First-principles data

Compound  Space group  Functional  Result
C4H6O7Sr  P21  r2SCAN+rVV10  average net Bader charge per Sr atom 1.70 e; average net Bader charge per H atom 0.44 e; average net Bader charge per C atom 1.13 e; average net Bader charge per O atom -1.27 e
AgBi2NbO6  P2_1/c, no. 14  r²SCAN  average net Bader charge per Ag atom 0.63 e; average net Bader charge per Bi atom 1.95 e; average net Bader charge per Nb atom 2.87 e; average net Bader charge per O atom -1.23 e
BaMnTeO6  P312  r2SCAN+U  average net Bader charge per Ba atom 1.71 e; average net Bader charge per Mn atom 2.02 e; average net Bader charge per Te atom 3.40 e; average net Bader charge per O atom -1.19 e
La2Au3  R-3m, no. 166  r²SCAN  average net Bader charge per La atom 1.59 e; average net Bader charge per Au atom -1.06 e
Pd4Pt3Cu  C2/m, no. 12  r²SCAN  average net Bader charge per Pd atom 0.06 e; average net Bader charge per Pt atom -0.20 e; average net Bader charge per Cu atom 0.35 e
TlPbNpBr6  P-31c  r2SCAN+U  average net Bader charge per Tl atom 0.75 e; average net Bader charge per Pb atom 1.23 e; average net Bader charge per Np atom 2.00 e; average net Bader charge per Br atom -0.66 e
Li2PbSnI6  R3, no. 146  r2SCAN+rVV10  average net Bader charge per Li atom 0.91 e; average net Bader charge per Pb atom 1.02 e; average net Bader charge per Sn atom 1.00 e; average net Bader charge per I atom -0.64 e
Cu2InS3  Cc  r²SCAN  average net Bader charge per Cu atom 0.60 e; average net Bader charge per In atom 1.31 e; average net Bader charge per S atom -0.84 e
hexagonal Ni2In  -  r²SCAN  average net Bader charge per Ni atom -0.22 e; average net Bader charge per In atom 0.45 e
Bi2SbTe3  P-3m1  r2SCAN+rVV10  average net Bader charge per Bi atom 0.75 e; average net Bader charge per Sb atom 0.04 e; average net Bader charge per Te atom -0.51 e
Sr3(BO3)2  Pnnm, no. 58  r²SCAN  average net Bader charge per Sr atom 1.64 e; average net Bader charge per B atom 2.39 e; average net Bader charge per O atom -1.62 e
LiB6O9F  Pna2_1, no. 33  r²SCAN  average net Bader charge per Li atom 0.91 e; average net Bader charge per B atom 2.44 e; average net Bader charge per O atom -1.63 e; average net Bader charge per F atom -0.87 e
Mn2RhN  R3m  r²SCAN  average net Bader charge per Mn atom 1.09 e; average net Bader charge per Rh atom -0.65 e; average net Bader charge per N atom -1.52 e
Sr3Ca12La  P4/mmm, no. 123  r²SCAN  average net Bader charge per Sr atom 0.85 e; average net Bader charge per Ca atom 0.01 e; average net Bader charge per La atom -2.73 e
TiVW14  Cmmm  r²SCAN  average net Bader charge per Ti atom 1.26 e; average net Bader charge per V atom 0.84 e; average net Bader charge per W atom -0.15 e
MnPt2Au  P4/mmm, no. 123  r²SCAN  average net Bader charge per Mn atom 1.12 e; average net Bader charge per Pt atom -0.43 e; average net Bader charge per Au atom -0.27 e